Calculated properties

Within PET-OMat-S (machine-learned potential), B2 C1 Cd1 Ge1 (#31) (remark: without LO-TO splitting) is found to have a highest optical phonon frequency at Γ of 1125 cm⁻¹. Within Stillinger-Weber (force field), Cd4 S1 Se1 Te2 (#6) (at 1 GPa) is found to have a mean atomic volume of 29.3 Å3/atom. K2Mn2CoO4 (C2/c) was studied in r²SCAN, where its net magnetic moment μ equals 0.00 μB/atom. ordered WS1.5Se0.5 (#187) was studied in optB88-vdW (remark: doubtful: it includes the strain energy of another functional's geometry), where its E_f equals -0.96 eV atom⁻¹. Within RPBE, NbTaCr2N2 (P4mm) (remark: doubtful: it includes the strain energy of another functional's geometry) is found to have an E_f of -0.64 eV atom⁻¹. Al1 In1 N4 Sc1 Y1 (#8) was studied in GGA-PBE, where its mean atomic volume equals 12.3 Å3/atom. Within PET-OMAD-S (machine-learned potential), As2 In7 P5 (#160) is found to have a mean atomic volume of 26.2 Å3/atom. Within GGA-PBEsol, ordered Ta0.25Nb0.75S2 (#10) is found to have a mass density of 5.235 g/cm3, an average nearest-neighbor distance of 2.419 Å, an a of 6.212 Å, a lattice parameter b of 3.291 Å, a lattice parameter c of 11.11 Å and a lattice angle β of the conventional cell of 90.05 °. Within r²SCAN, Ge6 Se1 Te5 (#8) (-1% biaxial strain in the (001) plane) is found to have a mean atomic volume of 27.0 Å3/atom. CrC (P-6m2) (on the lattice of WC) was studied in LDA (VWN), where its net magnetic moment μ equals 0.00 μB/atom. Experimentally, unstrained BP (zincblende, F-43m) has an electron mass of 0.67 m_e (300 K). BP (P-6m2) (+2% biaxial strain in the (0001) plane, other dimensions held) was studied in r²SCAN, where its electron effective mass m* equals 0.34 mₑ. Ba2 Ca1 Mn3 O6 (#69) was studied in PBE+U, where its a equals 9.065 Å, its lattice parameter b equals 11.93 Å and its lattice parameter c equals 14.62 Å. Cu1 I3 Tl1 (#194) was studied in SevenNet-l3i5 (machine-learned potential), where its E_f equals -0.36 eV atom⁻¹. Within r²SCAN, Nb2 Se3 (#11) (-1.5% biaxial strain in the (001) plane) is found to have a DOS within ~0.2 eV of EF of 0.470 states/eV per atom, a strain energy per atom of 4.187 meV atom⁻¹ and a direction-averaged in-plane stress σip (positive for tension) of -1.981 GPa. Within GGA-PBEsol, Al2 Si2 Sr1 (#164) (at 2 GPa) is found to have a DOS within ~0.2 eV of EF of 0.153 states/eV per atom. Within r²SCAN, ordered NiGe0.25Si0.75 (#6) (-1% uniaxial strain along [010]) is found to have a computed bandgap of 0.00 eV. HfNbVIrO8 (Pmmm) was studied in GGA-PBEsol, where its mean atomic volume equals 11.1 Å3/atom. Within LDA, PbZrTe3 (R3m) is found to have a mean atomic volume of 30.4 Å3/atom. Within GGA-PBE, C2 Nb1 Si1 (#186) is found to have an a of 3.223 Å, a lattice parameter c of 11.05 Å, a mass density of 4.845 g/cm3, an average nearest-neighbor distance of 1.966 Å, a shortest center-to-vertex distance in the Nb coordination polyhedron of 2.051 Å and a maximum first-shell bond length around niobium of 2.203 Å. Within GGA-PBEsol, SnSi6Ge7 (C2) (-1% biaxial strain in the (100) plane) is found to have a maximum first-shell bond length around silicon of 2.415 Å and an out-of-plane strain normal to (100) of 0.703 %. Within r²SCAN, Co3 Ge2 Pt1 Si2 (#6) (+2% uniaxial strain along [001]) is found to have a mean atomic volume of 13.1 Å3/atom. Within PET-MAD-S 1.6 (machine-learned potential), Bi2 Mg1 O6 Sn1 (#8) (at 5 GPa) is found to have a mean atomic volume of 13.2 Å3/atom. CdGeTi2O6 (R3) was studied in GGA-PBE, where its computed bandgap equals 1.37 eV. Within PBE+D3(BJ), WMoSe2Te2 (P-6m2) (-0.75% biaxial strain in the (0001) plane) is found to have a mean atomic volume of 21.6 Å3/atom.